Computed values

With DFT (PBEsol), we obtain for Ti diffusion along the Σ5 (210)[001] symmetric tilt grain boundary in fcc Al (remark: the same calculation in r2SCAN missed its lab check) an energy penalty for substitutional occupancy by Ti relative to its most stable state there of 0.00 eV, an energy of the Ti–vacancy pair on the Al lattice sites above the Ti ground-state configuration there of 0.33 eV and an energy of the Ti interstitial/interstitialcy relative to the lowest-energy Ti configuration there of 0.21 eV.